Calculated properties

| Compound | Space group | Case | Method | Remark | Result |
|---|---|---|---|---|---|
| Sr2GaAlSe5 (strontium gallium aluminum selenide) | Cmc21 | substitutional Si impurity at the Ga site (Si(Ga)), under the most favorable growth conditions for the defect | r²SCAN+rVV10 with HSE06 band edges | further charges may be stable | formation energy E_f of the defect with charge +1 for a Fermi level at the top of the valence band -1.04 eV; formation energy E_f of the defect with charge -1 for a Fermi level at the top of the valence band 3.28 eV |
| Ag3NbSe2S2 | Cmm2 | substitutional Cr impurity at the Nb site (Cr(Nb)), under the most favorable growth conditions for the defect | r²SCAN+rVV10 with HSE06 band edges | further charges may be stable | formation energy E_f of the defect with charge +1 for a Fermi level at the top of the valence band 2.07 eV; formation energy E_f of the defect with charge 0 for a Fermi level at the top of the valence band 1.87 eV; formation energy E_f of the defect with charge -1 for a Fermi level at the top of the valence band 2.55 eV |
| La2FeAlO6 (lanthanum iron aluminum oxide) | R-3 | (10-11) facet, terminated by O over a half layer of Al and LaO | r²SCAN+U | - | atom-projected moment m of the Fe atoms closest to the surface 3.84 μB |
| BaTi4O9 (barium titanium oxide) | Pmmn | substitutional Cl impurity at the O site (Cl(O)), Wyckoff position 4e at (0.25, 0.6, 0.94) | r²SCAN with HSE06 band edges | further charges may be stable | free-to-bound emission linewidth at 300 K (hole capture in charge state 0) 0.60 eV |
| 2H-CuInO2(10-12) slab | - | terminated by O over CuO, from the bulk band edges | DFT-r2SCAN | - | ionization energy 4.98 eV |
| P2N6H10S | P21/c | substitutional Si impurity at the N site (Si(N)), Wyckoff position 4e at (0.01, 0.56, 0.24) | r²SCAN+rVV10 with HSE06 band edges | - | E_ZPL (electron capture, initial charge 0) 2.95 eV; relaxation energy for electron capture in charge state 0 1.68 eV; free-to-bound emission peak (radiative electron capture, initial q = 0) 1.27 eV; spectral width of the emission at T = 300 K (e⁻ capture, initial q = 0) 0.84 eV |
| ordered Hf0.5Zr0.5O2 | Pc | complex formed by a substitutional C impurity at the O site and a substitutional La impurity at the Zr site (C(O)–La(Zr)), ordered arrangement of the alloy atoms | DFT-HSE06 | - | ε(+1/0) − E_v 3.20 eV; E_c − ε(+1/0) 2.39 eV; ε(0/-1) − E_v 3.25 eV; E_c − ε(0/-1) 2.33 eV; ε(-1/-3) − E_v 3.74 eV; E_c − ε(-1/-3) 1.84 eV |
| V5Si3 (vanadium silicide) | P63/mcm | neutral vacant Si site (Va(Si)), Si-rich conditions | DFT-r2SCAN | - | E_form 3.89 eV |
| romarchite (SnO) | - | substitutional In impurity at the Sn site (In(Sn)) | DFT-HSE06 | - | ε(0/-1) − E_v 0.11 eV; E_c − ε(0/-1) 0.20 eV |
| La-Pd-Ga compound La2PdGa7 | P4mm | (112) facet, terminated by PdGa over La2Ga4 | DFT-r2SCAN | - | WF 3.94 eV |
| La2Zr2O7 | C2/m | Mg on La's site | r²SCAN with HSE06 band edges | - | N_unpaired (q = +2) 1; N_unpaired (q = +1) 0.00; N_unpaired (q = 0) 1; N_unpaired (q = -1) 0.00 |
| Fe2AlB2 MAB phase(111) slab | - | terminated by B over Fe | DFT-r2SCAN | - | WF 4.87 eV |
| Ba2CrO4 (barium chromium oxide) | P21/c | (010) facet, terminated by a half layer of Ba2O2 over Ba, pattern: 2 of 2 that end so | r²SCAN+U | - | half the trace of the surface stress tensor (tensile positive) 0.6 N/m |
| YWB4 (yttrium tungsten boride) | Pbam | substitutional Al impurity at the B site (Al(B)), lattice site 4h, frac. coords 0.21 0.81 0.5, in the growth limit where the defect forms most readily | r²SCAN with HSE06 band edges | - | formation energy E_f of the defect with charge +2 for a Fermi level at the top of the valence band 3.06 eV; formation energy E_f of the defect with charge +1 for a Fermi level at the top of the valence band 2.56 eV; formation energy E_f of the defect with charge 0 for a Fermi level at the top of the valence band 2.30 eV |
| Ba2ZrS4 | I4/mmm | K on Ba's site, in the growth that favours it most | r²SCAN+rVV10 with HSE06 band edges | The perfect crystal gains by a distortion that a defect or a carrier set off in another calculation, so it is probably unstable at 0 K, and these numbers are for the undistorted form | formation energy E_f of the defect with charge -1 for a Fermi level at the top of the valence band 1.31 eV |
| CeSnOSe2 | P4/nmm | - | r²SCAN+rVV10 | - | shortest Ce–O bond length 2.35 Å; shortest Sn–Se bond length 2.68 Å |
| YScTe3 (yttrium scandium telluride) | P21/m | (001) facet, terminated by Te over Y | r²SCAN+rVV10 | - | surface energy 0.72 J/m^2 |
| ScSbSe3 | R3m | substitutional Sn impurity at the Sb site (Sn(Sb)), under the most favorable growth conditions for the defect | r²SCAN+rVV10 with HSE06 band edges | - | formation energy E_f of the defect with charge 0 for a Fermi level at the top of the valence band 0.21 eV; formation energy E_f of the defect with charge -1 for a Fermi level at the top of the valence band 0.22 eV |
| monoclinic Ga2O3 | - | complex formed by a substitutional S impurity at the O site and H at an interstitial site (S(O)–H(i)) | PBE0 | S_O–H_i(+5) may not be converged; the host may rearrange around S_O–H_i(+5) | ε(+5/+3) − E_v 1.33 eV |
| YSc2In3Se6 (yttrium scandium indium selenide) | C2/m | substitutional Zr impurity at the Sc site (Zr(Sc)) | r²SCAN+rVV10 with HSE06 band edges | - | N_unpaired (q = +1) 0.00; N_unpaired (q = 0) 1 |
| double perovskite Sr2HoRuO6(10-1) slab | - | terminated by O over O and O | DFT-r2SCAN | 4f moments left out | atom-projected moment m of the Ru atoms closest to the surface 1.37 μB |
| GaN | P63mc | La migration by the vacancy mechanism, wurtzite, on Ga's site, paired with a vacancy of Ga, charge -3 | DFT-HSE06 | - | migration barrier within the (0 0 1) plane 2.78 eV |
| anatase TiO2 | - | vacant Ti site (Va(Ti)) | DFT-HSE06 | - | metastable ε(-1/-2) − E_v 2.01 eV; metastable E_c − ε(-1/-2) 1.64 eV; metastable ε(-2/-3) − E_v 2.22 eV; metastable E_c − ε(-2/-3) 1.43 eV; metastable ε(-3/-4) − E_v 1.12 eV; metastable E_c − ε(-3/-4) 2.53 eV |
| Sn2TeSe6(40-1) slab | C2/m | terminated by Se over Te, from the bulk band edges | DFT-HSE06 | - | ionization energy 5.66 eV |